Computed values

According to rev-vdW-DF2, the Langmuir–Hinshelwood step MoOCl<sub>4</sub>* + Al* → MoOCl<sub>3</sub>* + AlCl* on the (110) surface of Mo precovered with 14.3 Al per nm² (periodic surface cell of 1.12 square nanometres) (remark: this method missed its lab check on clean surfaces' barriers; only an estimate, as no saddle converged; the clean surface's value is doubtful) has an energy of the transition state less that on the clean surface, both relative to the gas of 3.06 eV.

According to RPBE//rev-vdW-DF2, the reaction SiH3Cl* → SiH2Cl* + H* on Si-terminated PtSi(011) (axes b < a < c) precovered with 4.4 PF3 per nm² (1.58 nm² cell) (remark: the layer has a lower arrangement that the search missed; counts from the reactant's rearranged layer; the search may have missed a lower arrangement of the layer; the clean surface was searched harder than the layer) has an energy of the transition state less that on the clean surface, both relative to the gas of -0.01 eV.

At the r2SCAN+rVV10//rev-vdW-DF2 level, the reaction chd* → cyclo[CH2CHCHCHCHCH]* + H* on Ru(0001) precovered with 1.3 dmpd per nm² (1.59 nm² cell, chd: 1,3-cyclohexadiene, dmpd: 2,4-dimethylpentadienyl) (remark: the same calculation in rev-vdW-DF2 missed its lab check on clean surfaces' barriers; the clean surface's cell may differ in width) shows an energy of the transition state less that on the clean surface, both relative to the gas of 0.58 eV.

According to rev-vdW-DF2, SiH<sub>2</sub>I<sub>2</sub>* → SiH<sub>2</sub>I* + I* on Br-precovered, Si-terminated tetragonal MoSi<sub>2</sub>(112) (6.5 Br/nm²) (periodic surface cell of 1.24 square nanometres) (remark: this method missed its lab check on clean surfaces' barriers; the layer has a lower arrangement that the search missed; the barrier may be too high, as the path starts above the reactants' lowest state; the surface itself rearranges; the layer rearranges into a higher form than its reference, and a lower one may exist; it binds differently on the clean surface) has an energy of the transition state less that on the clean surface, both relative to the gas of 2.12 eV.